{"compound": "CuHf₄Si₄", "space_group": "C2/m", "system": "(001)-oriented surface", "method": "DFT-r2SCAN", "work function Φ [eV]": 4.82}
{"compound": "Ag3VO4", "space_group": "C2/c", "method": "DFT-r2SCAN", "ρ [g/cm^3]": 6.30, "decomposition energy (negative if stable) [meV atom⁻¹]": -49, "cohesive energy [eV/atom]": 4.34}
{"compound": "AlGa₂Y₆", "space_group": "Pnma", "method": "DFT-r2SCAN", "bulk elastic modulus [GPa]": 57}
{"compound": "CaFe2O4", "space_group": "Cmcm", "method": "Boltzmann equation in r2SCAN", "relative coherence contribution to the lattice thermal conductivity at 300 K (BTE, r2SCAN) [%]": 17.44, "average phonon linewidth-to-frequency ratio at 300 K from the Boltzmann transport equation with r2SCAN [%]": 5.12}
{"compound": "LuBeGe", "space_group": "P-6m2", "method": "DFT-r2SCAN", "rigidity modulus [GPa]": 90, "Young's modulus E [GPa]": 207}
{"compound": "BiCa₂MnO₆", "space_group": "P2₁/c", "method": "DFT-r2SCAN", "ρ [g/cm^3]": 5.97, "decomposition energy (negative if stable) [meV atom⁻¹]": 70, "cohesive energy [eV/atom]": 4.93, "total density of states (TDOS) at EF [per eV per atom]": 0.18}
{"compound": "AgAlCd₂S₄", "space_group": "I-42m", "method": "Boltzmann equation in the hybrid HSE06", "relative weight of the Wigner coherence term in κ_lat at 300 K (BTE with the HSE06 hybrid functional) [%]": 3.09, "anisotropy factor κ_lat(max)/κ_lat(min) at T = 300 K from the BTE with the HSE06 hybrid functional": 1.06, "lattice contribution to the thermal conductivity at 300 K, minimized over direction (Boltzmann equation, HSE06 hybrid functional) [W/m-K]": 2.79, "HSE06-BTE average phonon linewidth normalized by frequency at 300 K [%]": 2.51, "directionally averaged HSE06 κL at 300 K [W/m-K]": 2.9}
{"compound": "Sm2CdSb4", "space_group": "P-4m2", "method": "DFT-r2SCAN", "remark": "4f moments left out", "net spin moment [Bohr magnetons per atom]": 0.00}